DFT results

compound  symmetry  system  theory  remark  result
silicon-I  -  Se<sub>Si</sub>–Te<sub>Si</sub> pair, net spin 0 μB at charge +2 and 1 μB at charge +1  DD-r²SCAN  such values missed their lab check  photoluminescence linewidth at 0 K for recombination of a conduction-band electron with the defect in charge state +2 0.06 eV; emission FWHM at 0 K for hole capture in charge state +1 0.06 eV
4H-silicon carbide  -  point defect Ru<sub>i</sub>, net spin 1 μB at charge +1 and 0 μB at charge 0, in a metastable form at charge 0  HISS  one charge is never the lowest (negative U); a lower electronic state was found; such values missed their lab check  emission FWHM at 0 K for hole capture in charge state 0 0.39 eV
Cu2O  Pn-3m  N on O's site, net spin 1 μB at charge 0 and 0 μB at charge -1  DD-r²SCAN  such values missed their lab check  photoluminescence linewidth at 0 K for recombination of a conduction-band electron with the defect in charge state 0 0.12 eV; emission FWHM at 0 K for hole capture in charge state -1 0.12 eV
diamond-cubic Ge  Fd-3m  S on Ge's site next to Sn on Ge's site, net spin 0 μB at charge +2 and 1 μB at charge +1  DD-r²SCAN  such values missed their lab check  photoluminescence linewidth at 0 K for recombination of a conduction-band electron with the defect in charge state +2 0.05 eV; emission FWHM at 0 K for hole capture in charge state +1 0.06 eV